Calculated properties

CdZn3Se4 (P-43m), at 300 K by DFT-r2SCAN => median free path (heat carriers) 120 nm, median speed (heat carriers) 2.2 km/s, median lifetime (heat carriers) 55 ps
Ba2CoSi2O7 (P-421m), at 300 K by r2SCAN+U => median free path (heat carriers) 55 nm, median speed (heat carriers) 2.5 km/s, median lifetime (heat carriers) 22 ps